Calculated properties

According to r2SCAN+rVV10//rev-vdW-DF2, the reaction SiH2N(CH3)2* → SiHN(CH3)2* + H* on Ru/Si-terminated CsCl-type RuSi(110) (remark: not checked against measurements) has a reaction energy (each species adsorbed separately) of 0.23 eV.
According to r2SCAN+rVV10, the reaction Al-O + HF → Al-F + H-O of one molecule with one Al-O bond in Al2SiO5 glass (for one representative 1.75 Å Al–O bond, attacked Al coordinated by 4 O, leaving O by 3 Al, at 93° and 146° to the breaking bond) (remark: this method missed its lab check on reaction energies; a learned potential made the glass; other bonds change too; the search is unsure in glasses with a metal) has a reaction energy (from the free gas and the empty glass, negative if favourable) of -0.66 eV.